Simulation summary

Calculations on Y15Bi16MoO48 (space group R3) with r2SCAN meta-GGA (remark: the magnetic order is undecided) yield a maximum local magnetic moment of 1.71 μ_B, a saturation magnetic polarisation J$_{s}$ of 0.03 T and an energy gain of the FM state over the most stable alternative spin configuration of 0.0 meV per magnetic atom.